Calculated properties

[rev-vdW-DF2] HfSc2Ru2Ga (No. 139) (remark: doubtful: it includes the strain energy of another functional's geometry): Sc3Ru2Ga–Hf3Ru2Ga mixing energy (P4/mmm endmembers as reference) = -21.33 meV atom⁻¹
[rev-vdW-DF2] Hf3Sc3Ru4Ga2 (No. 139) (remark: doubtful: it includes the strain energy of another functional's geometry): Sc3Ru2Ga–Hf3Ru2Ga mixing energy (P4/mmm endmembers as reference) = -49.84 meV atom⁻¹